Calculated properties

1. rhombohedral CdHf2C [R-3m]: PBEsol+SOC density of states within about 0.2 eV of the Fermi level 0.442 states/eV per atom